{"compound": "TaInSe₂", "space_group": "#187", "method": "r2SCAN", "compression modulus [GPa]": 50}
{"compound": "AlTiNi₂", "space_group": "#225", "method": "r2SCAN", "compression modulus [GPa]": 181}
{"compound": "NiAs-type ScTe", "method": "r2SCAN", "compression modulus [GPa]": 67}
{"compound": "Mg₂AsN₃", "space_group": "#44", "method": "r2SCAN", "compression modulus [GPa]": 139}